Calculated properties

Crystal, Space group, Case, Theory, Remark, Result
Sn3Cd3Se2Te4, #12, -, HSE06, -, electronic DOS in a window of about ±0.4 eV centered on the Fermi energy 0.102 states/eV per atom
In2Al4P3Bi3, #156, -, r2SCAN+SOC, -, electronic DOS in a window of about ±0.4 eV centered on the Fermi energy 0.116 states/eV per atom
SnGe4Pb7, #156, -, PBEsol, -, electronic DOS in a window of about ±0.4 eV centered on the Fermi energy 0.540 states/eV per atom
Rb2KWS4, I-42m, -, PBEsol, -, electronic DOS in a window of about ±0.4 eV centered on the Fermi energy 0.536 states/eV per atom; highest Γ-point phonon frequency of the simulation cell 426.7 cm⁻¹
yttrium oxide (Y2O), #70, -, HSE06, -, electronic DOS in a window of about ±0.4 eV centered on the Fermi energy 0.455 states/eV per atom
TaN, Cmcm, -, r2SCAN+SOC, -, electronic DOS in a window of about ±0.4 eV centered on the Fermi energy 0.229 states/eV per atom
nickel cobalt sulfide (NiCoS2), #115, under uniaxial strain of +1.5% in the [100] direction, rVV10, -, electronic DOS in a window of about ±0.4 eV centered on the Fermi energy 1.012 states/eV per atom; highest Γ-point phonon frequency of the simulation cell 318.6 cm⁻¹; max. atomic spin moment ms 1.297 μ_B; energy relative to the unstrained structure 1.284 meV atom⁻¹; axial stress under uniaxial loading (tensile positive) 1.403 GPa
magnesium zinc yttrium silicide (MgZn3Y2Si4), #69, -, r2SCAN-L, -, electronic DOS in a window of about ±0.4 eV centered on the Fermi energy 0.296 states/eV per atom
Cu2SnSeTe2, Cmc21, -, r2SCAN+rVV10, -, electronic DOS in a window of about ±0.4 eV centered on the Fermi energy 0.240 states/eV per atom
intermetallic Mg2RuInGa2, #12, -, r2SCAN, -, electronic DOS in a window of about ±0.4 eV centered on the Fermi energy 0.394 states/eV per atom; highest Γ-point phonon frequency of the simulation cell 292.8 cm⁻¹
cesium bismuth fluoride (Cs2BiF6), #164, -, AM05, "doubtful: the average over energy may be far from the value at the Fermi level itself, and can even change the other way", electronic DOS in a window of about ±0.4 eV centered on the Fermi energy 0.306 states/eV per atom
Cr3Si-type NiV3, -, -, PBEsol, -, electronic DOS in a window of about ±0.4 eV centered on the Fermi energy 1.323 states/eV per atom
FrPtO2, Cmcm, -, BEEF-vdW, -, electronic DOS in a window of about ±0.4 eV centered on the Fermi energy 0.561 states/eV per atom
SrZn2, Imma, on the lattice of SrAl2, r2SCAN, -, electronic DOS in a window of about ±0.4 eV centered on the Fermi energy 0.620 states/eV per atom; (ρλ)_avg over directions 21.08 10⁻¹⁶ Ω m²
barium magnesium cadmium antimonide (BaMgCdSb2), #22, -, LDA, -, electronic DOS in a window of about ±0.4 eV centered on the Fermi energy 0.087 states/eV per atom
intermetallic ZrTaGa4Al6, #121, -, rSCAN, -, electronic DOS in a window of about ±0.4 eV centered on the Fermi energy 0.377 states/eV per atom